Formula; Symmetry; Case; Method; Remark; Result
(001) CoNi2Al2 surface; No. 139; 14.4 Å film; r²SCAN+rVV10; -; surface formation energy 2.78 J/m^2
TaCo3; I4/mmm; -; DFT (r2SCAN); -; "D(E) averaged from about 0.4 eV below to about 0.4 eV above E_F 0.860 states/eV per atom; spin polarization P close to the Fermi level -65.04 %; max. atomic spin moment m_s 1.261 μ_B"
Pb6S5Te; No. 12; -; DFT (LDA); -; "theoretical energy gap between occupied and unoccupied states 0.077 eV; theoretical maximum gap around the Fermi energy 0.332 eV"
trinickel silicide (Ni3Si); No. 139; (100) slab, 7.0 Å film; DFT (r2SCAN); -; "average nearest-neighbor distance ⟨d_NN⟩ 2.335 Å; vertical distance between the film's topmost and bottommost nuclei 5.249 Å; min. internuclear distance 2.308 Å"
Ba2LaRuO6; P-1; Zr substituting for Ru, 1 in 4; r²SCAN+rVV10; not the ground state; "net μ_spin per cell 8 μ_B; max. atomic spin moment m_s 1.626 μ_B"
Ga7AsSb6; No. 44; Cd substitutional on Ga (Cd_Ga) (site 3 of 4), 1 in 14; DFT (r2SCAN); -; "unit-cell edge length a 4.297 Å; cell parameter along the b axis 30.24 Å; unit cell dimension c 6.076 Å; average bond length at the dopant site (4 nearest neighbors) 2.751 Å; volume change per atom 1.072 %"
Mn4Co8Al2SnSi; C2/m; -; DFT (r2SCAN); -; theoretical band gap E_g 0.00 eV
Ca2Cu2CoO2S2; No. 139; -; DFT (r2SCAN); doubtful; magnetization M 0.19 μB per atom
Au3Sb2; No. 166; Ga substitutional on Sb (Ga_Sb), 1 in 14; hybrid DFT (HSE06); -; D(E) averaged from about 0.4 eV below to about 0.4 eV above E_F 0.377 states/eV per atom
SrY3In4; No. 123; neutral antisite Sr on the Y sublattice (Sr_Y) (site 3 of 3), 32-atom cell, from the pure elements; TM; doubtful: it includes the strain energy of another functional's geometry; formation energy E_f 0.51 eV
Ag3Cu7; P4mm; -; DFT (r2SCAN); -; "unit-cell edge length a 2.760 Å; unit cell dimension c 17.37 Å; volumetric mass density 9.647 g/cm³; average nearest-neighbor distance ⟨d_NN⟩ 2.570 Å; min. internuclear distance 2.471 Å"
(11-20) Hg2Zn2SeTe3 surface; No. 156; 4.4 Å film; DFT (PBEsol); -; electron affinity (EA) 3.52 eV
TaRhCuNi3; No. 160; -; MACE-MPA-0 (machine-learned potential); -; ΔE_f -0.24 eV/atom
D022 NbPd3; -; Re substitutional on Pd (Re_Pd) (site 1 of 2), 1 in 27; DFT (PBEsol); -; substitution energy 1.36 eV
AgTl2CrCl6; C2/m; neutral Cl interstitial, 30-atom cell; DFT (PBEsol); -; "theoretical maximum gap around the Fermi energy 1.246 eV; theoretical energy gap between occupied and unoccupied states 0.000 eV"
ThFe2Si2; I4/mmm; (100) surface, 4.0 Å film; DFT (PBEsol); -; E_vac − E_F 4.24 eV
Hf3S5Se; No. 8; -; HSE06+D3; -; mean atomic volume 23.3 Å3/atom
NaCrSe2; R3m; (11-20) surface, 5.6 Å film; DFT (PBEsol); -; theoretical band gap E_g 0.00 eV
TiTaNi2Si4; No. 25; -; hybrid DFT (HSE06); -; mean atomic volume 13.3 Å3/atom
Pd3NiGe4; No. 6; neutral antisite Pd on the Ni sublattice (Pd_Ni), 32-atom cell, from the pure elements; DFT (PBEsol); -; formation energy E_f -0.33 eV
(10-10) Rb2NaIrBr6 surface; No. 164; 12.7 Å film; hybrid DFT (HSE06); -; theoretical band gap E_g 3.33 eV
SnPt3S3Se5; No. 6; neutral S vacancy (V_S) (next to 1 Pt and 2 Sn), 24-atom cell; r²SCAN+D3(BJ); -; "mean outward relaxation of the nearest neighbours around the defect 0.093 Å; maximum atomic displacement in the host lattice 0.453 Å"
(110) Hf4ZrC2N3 surface; No. 107; 6.8 Å film; DFT (r2SCAN); -; theoretical band gap E_g 0.00 eV
(0001) BiAs3 surface; No. 166; 11.0 Å film; DFT (r2SCAN); doubtful; E_vac − E_F 4.29 eV